Computed values

* lithium cobaltate (space group P4/mmm): PBEsol density of states within about 0.4 eV of the Fermi energy 0.685 states/eV per atom, near-EF spin polarization -53.71 %, highest spin magnetic moment among all atomic sites 1.932 μ_B
* PdCo3Si8 (space group Cmmm), neutral silicon vacancy (VSi) (next to 4 Co and 6 Si), 24 atoms per supercell: PW91 density of states within about 0.4 eV of the Fermi energy 0.374 states/eV per atom
* Co2HfSi2 (space group I4/mmm), under -1.5% of biaxial strain in the (001) plane (on the ordered crystal's own axes): PBEsol density of states within about 0.4 eV of the Fermi energy 0.525 states/eV per atom
* LiBeIrCu (space group F-43m), neutral Li-on-Be antisite, 32-atom cell: r2SCAN density of states within about 0.4 eV of the Fermi energy 0.273 states/eV per atom
* Ag3Pd (space group Pm-3m): PBE density of states within about 0.4 eV of the Fermi energy 0.265 states/eV per atom, GH 33.56 GPa, polycrystalline Young's modulus (Hill) 91.13 GPa, ΔH_mix from the Fm-3m end members Ag and Pd -53.15 meV per atom, Poisson's ratio (Voigt–Reuss–Hill average) 0.357, polycrystalline longitudinal sound velocity 3.822 km/s
* Zr2CSn MAX phase, germanium dopant on a tin site (GeSn), x_Ge = 12.5%: PBE density of states within about 0.4 eV of the Fermi energy 0.362 states/eV per atom
* 1T-PtSe2 (space group P-3m1), neutral Li interstitial, under +2.4% of biaxial strain in the (0001) plane, 27-atom cell: GFN1-xTB (tight binding) (remark: doubtful: it relaxed to a cell whose proportions differ from the given one's by over 8%) density of states within about 0.4 eV of the Fermi energy 0.400 states/eV per atom
* Ti8CN7 (space group Cmmm), phosphorus dopant on a nitrogen site (PN) (site 1 of 3), x_P = 14.3%: WC density of states within about 0.4 eV of the Fermi energy 0.418 states/eV per atom
* Na2Au (space group I4/mcm): r²SCAN+D3(BJ)-ATM density of states within about 0.4 eV of the Fermi energy 0.283 states/eV per atom
* TiNb (space group Pm-3m): r2SCAN density of states within about 0.4 eV of the Fermi energy 1.770 states/eV per atom
* LaNbGe3 (space group P6_3/mmc): optB88-vdW density of states within about 0.4 eV of the Fermi energy 0.417 states/eV per atom
* ferrous iodide (space group P-3m1), neutral iron self-interstitial (Fe_i), 24 atoms per supercell: optB88-vdW density of states within about 0.4 eV of the Fermi energy 0.942 states/eV per atom, near-EF spin polarization -30.09 %, net spin magnetization integrated over the cell 5.355 μ_B, highest spin magnetic moment among all atomic sites 3.348 μ_B
* SnSiGe2 (space group R3m): PBEsol density of states within about 0.4 eV of the Fermi energy 0.071 states/eV per atom
* NbW3S8 (space group Pmm2): revPBE density of states within about 0.4 eV of the Fermi energy 0.226 states/eV per atom
* MgAl3B8 (space group Pmmm), neutral aluminum vacancy (VAl) (site 2 of 2), 48 atoms per supercell: PBE density of states within about 0.4 eV of the Fermi energy 0.112 states/eV per atom
* W2C (space group P-31m), P substituting for C (site 1 of 2), 1 in 9: PBE density of states within about 0.4 eV of the Fermi energy 0.592 states/eV per atom
* Fe2CoPt2Ni3 (space group C2/m), zinc dopant on an iron site (ZnFe) (site 1 of 2), x_Zn = 12.5%: PBE density of states within about 0.4 eV of the Fermi energy 0.871 states/eV per atom, near-EF spin polarization -53.16 %, net spin magnetization integrated over the cell 37.59 μ_B, highest spin magnetic moment among all atomic sites 2.965 μ_B
* Au (space group Fm-3m), neutral H interstitial, 27-atom cell: PBE (remark: doubtful) density of states within about 0.4 eV of the Fermi energy 0.298 states/eV per atom
* Pt8GeSi3 (space group P2/m): r2SCAN density of states within about 0.4 eV of the Fermi energy 0.252 states/eV per atom
* TiNb2Al9 (space group C2/m): r²SCAN+rVV10 density of states within about 0.4 eV of the Fermi energy 0.262 states/eV per atom
* HfVN2 (space group P-6m2): SCAN density of states within about 0.4 eV of the Fermi energy 0.629 states/eV per atom
* alpha-dicobalt silicide, iron dopant on a cobalt site (FeCo) (site 1 of 2), substituted fraction x = 1/16: r2SCAN density of states within about 0.4 eV of the Fermi energy 0.637 states/eV per atom, near-EF spin polarization -33.57 %, net spin magnetization integrated over the cell 13.57 μ_B, highest spin magnetic moment among all atomic sites 2.354 μ_B
* AuIn2Sn2 (space group Aea2), Zn substituting for Au, 25% Zn: revTPSS density of states within about 0.4 eV of the Fermi energy 0.421 states/eV per atom
* TiWN (space group P31m), neutral antisite tungsten on the titanium sublattice (WTi), 27 atoms per supercell: PBE density of states within about 0.4 eV of the Fermi energy 0.488 states/eV per atom
* ZrPt3Si4 (space group Pm), niobium dopant on a zirconium site (NbZr), -3% biaxial strain in the (001) plane (indexed on the ordered cell), 1 in 4: PBE density of states within about 0.4 eV of the Fermi energy 0.433 states/eV per atom
* CaCu5-type LaCu5 (space group P6/mmm): SCAN density of states within about 0.4 eV of the Fermi energy 0.576 states/eV per atom
* ScAlAs2 (space group R-3m): PBEsol density of states within about 0.4 eV of the Fermi energy 0.230 states/eV per atom
* C15 CaAl2 (space group Fd-3m): LAK density of states within about 0.4 eV of the Fermi energy 0.470 states/eV per atom
* Hf3Co2Si3 (space group Cmcm), titanium dopant on a hafnium site (TiHf) (15-fold site), x_Ti = 8.33%: r2SCAN density of states within about 0.4 eV of the Fermi energy 0.673 states/eV per atom
* Sn2S3Te (space group Pmc2_1): LDA density of states within about 0.4 eV of the Fermi energy 0.212 states/eV per atom
* Sn2Mo2S7Se (space group Pm), neutral tin vacancy (VSn) (next to 6 S), 24 atoms per supercell: vdW-DF-cx density of states within about 0.4 eV of the Fermi energy 0.469 states/eV per atom
* WMoN2 (space group P3m1): r²SCAN+rVV10+SOC density of states within about 0.4 eV of the Fermi energy 0.641 states/eV per atom